Calculated properties

## NbGe$_2$ (Cmcm, no. 63)
PET-OMAD-S (machine-learned potential) results
ΔE$_f$: -0.30 eV/atom
expt.: NbGe2 (P6222): formation enthalpy = -20.8 kcal/mol (298 K)

## ordered Sr$_{0.5}$Ca$_{0.5}$O (P4/mmm, no. 123)
DFT-LDA results
ΔE$_f$: -3.34 eV/atom

## HgSbS$_2$ (R$\bar{3}$m, no. 166)
GGA-PBEsol results
ΔE$_f$: -0.14 eV/atom

## Pd3Hg (I4/mmm)
GGA-PBEsol results
ΔE$_f$: -0.15 eV/atom

## BaCaTi$_2$O$_6$ (P4/mmm, no. 123)
r²SCAN results
remark: doubtful: it includes the strain energy of another functional's geometry
ΔE$_f$: -3.41 eV/atom

## AlN
DFT-LDA results
remark: doubtful: it includes the strain energy of another functional's geometry
ΔE$_f$: -1.78 eV/atom
expt.: formation enthalpy = -318 kJ/mol (hexagonal, 298 K)

## TlGa$_3$AlSb$_5$ (R3m, no. 160)
BLYP+D3(BJ) results
ΔE$_f$: -0.05 eV/atom

## K2Mn2Nb4O13 (C2/m)
PBE+U results
ΔE$_f$: -2.79 eV/atom